First-principles data

Compound; Case; Method; Remark; Result
self-adatom on Ir(111) precovered with 23.3 B atoms nm⁻²; 1.03 nm² surface supercell; RPBE//rev-vdW-DF2; "the same calculation in rev-vdW-DF2 missed its lab check on clean surfaces; the search may have missed a lower arrangement of the layer"; "formation energy with respect to Ir(s) -0.01 eV; change in adsorption energy relative to the clean surface (positive = weaker binding) -1.73 eV"
CH₃CH₂O adsorbed on I-precovered Mo(110) with 5.3 I atoms per nm²; 1.12 nm² surface supercell; optB88-vdW//rev-vdW-DF2; "the same calculation in rev-vdW-DF2 missed its lab check on clean surfaces; the layer rearranges into a higher form than its reference, and a lower one may exist"; "E_form (ref. CH₄(g), H₂O(g), H₂(g)) 0.36 eV; change in adsorption energy relative to the clean surface (positive = weaker binding) 0.63 eV"
O interstitial close to the Ge(001)/GeO₂ interface; 5.2 Å into the amorphous GeO2 from interface 1, bonded to 1 Ge + 1 O at charge 0, bonded to 2 Ge at charge -2, Fermi level at the VBM of Ge, against O2 molecules; HISS; "one site in one model; the defect moves or rebonds away from this site; its depth differs with its charge; not checked against measurements"; formation energy of the -2 charge state 2.07 eV
CH₃CCHC(CH₃)O* on Al/Cu-terminated η2-CuAl(001), Miller indices in the b < c < a setting; -; RPBE//rev-vdW-DF2; the same calculation in rev-vdW-DF2 missed its lab check; E_form (ref. CH₄(g), H₂O(g), H₂(g)) 5.46 eV
chlorine substituting for oxygen in amorphous gallium zinc oxide with Ga:Zn = 5:1; on a threefold O site with Ga neighbors at 1.79, 1.88 and 1.91 Å in the pristine host, Fermi energy at the conduction band edge, with respect to ½Cl₂ and ½O₂; DFT-r2SCAN; "a learned potential made the glass; not checked against measurements; one site in one model; the ion has left its site, so it's more like an interstitial near a neutral vacancy"; energy required to form the defect in charge state -1 2.16 eV
Ga_Si near the Si₃N₄/Al₀.₂₅Ga₀.₇₅N polar-face interfaces; 5.6 Å into the amorphous Si3N4 from interface 1, the metal face, (0001), of Al0.25Ga0.75N against Si3N4, at a site bonded to 4 N, Fermi level at the VBM of Al0.25Ga0.75N, against α-Ga and Si; DFT-r2SCAN; "one site in one model; includes a wider rearrangement of the stack; not checked against measurements"; formation energy of the +1 charge state 0.99 eV
CCHCHCO* on Pt(111); -; optB88-vdW//rev-vdW-DF2; the same calculation in rev-vdW-DF2 missed its lab check; E_form (ref. CH₄(g), H₂O(g), H₂(g)) 4.64 eV
Si-terminated HfSi(210) (lattice constants b < c < a) with adsorbed SiBrI₂; -; r2SCAN+rVV10//rev-vdW-DF2; "the same calculation in rev-vdW-DF2 missed its lab check; some starts fell apart, so it may be short-lived"; formation energy relative to HBr(g), SiH₄(g), HI(g) and H₂(g) -4.66 eV
an O vacancy near the interface of amorphous La2O3 on amorphous SiO2; 0.3 Å into the amorphous SiO2 from interface 1, at a site bonded to 2 La + 1 Si, Fermi level at the VBM of amorphous La2O3, against O2 molecules; DFT-r2SCAN; "one site in one model; not checked against measurements"; "formation energy of the +1 charge state 4.30 eV; formation energy of the 0 charge state 5.90 eV"
CCC/RuAl(110) with mixed Al/Ru termination; -; RPBE//rev-vdW-DF2; the same calculation in rev-vdW-DF2 missed its lab check; formation energy ΔE_f with respect to gaseous CH₄ and H₂ 5.67 eV
near-interface O vacancy in SiO₂/GaN(1-100); SiO₂ (amorphous), 1.5 Å in from interface 1, site with silicon coordination 2, μ_e at the GaN valence band top, energy referred to O₂ molecules; DFT-r2SCAN; "one site in one model; the defect moves or rebonds away from this site; not checked against measurements"; formation energy of the +2 charge state 1.20 eV
an O vacancy near the interface of HfO2 on GaAs(110); 4.2 Å into the amorphous HfO2 from interface 1, the upper (110) face of GaAs against HfO2, at a site bonded to 4 Hf, Fermi level at the VBM of GaAs, against O2 molecules; HISS; "one site in one model; not converged with the cell's size; not checked against measurements"; formation energy of the +1 charge state 6.33 eV
interstitial O near the interface of amorphous HfO2 on amorphous SiO2; 3.4 Å into the amorphous HfO2 from interface 2, bonded to 2 O at charge +2, bonded to 4 Hf at charge -2, Fermi level at the VBM of amorphous HfO2, against O2 molecules; HISS; "one site in one model; not converged with the cell's size; its depth differs with its charge; not checked against measurements"; formation energy of the +2 charge state -1.40 eV
Ni(CH3NC(CH3)NCH2) adsorbed on Al-terminated NiAl(100); -; r2SCAN+rVV10//rev-vdW-DF2; the same calculation in rev-vdW-DF2 missed its lab check; formation energy ΔE_f with respect to solid nickel and gaseous CH₄, NH₃ and H₂ 2.59 eV
interstitial O in amorphous In-Ga-O with an In/Ga atomic ratio of 1/5; site hosting a peroxo group at defect charge 0, each O bound to two Ga (1.97, 2.01 Å for one and 1.92, 2.02 Å for the other), Fermi level at the bottom of the conduction band, with respect to 1/2 O₂; DD-PBE0; "a learned potential made the glass; not checked against measurements, and a related check on crystals missed; one site in one model; includes a lasting rearrangement of the glass"; energy required to form the defect in charge state -2 -3.02 eV
interstitial oxygen near the interface between amorphous HfO₂ and the underlying amorphous In₂O₃; 1.1 Å into the amorphous In2O3 from interface 2, bonded to 2 In + 1 O at charge +2, bonded to 1 Hf + 3 In at charge -2, Fermi level at the VBM of amorphous In2O3, against O2 molecules; HISS; "one site in one model; includes a wider rearrangement of the stack; the defect moves or rebonds away from this site; not converged with the cell's size; its depth differs with its charge; not checked against measurements"; formation energy of the +2 charge state -3.55 eV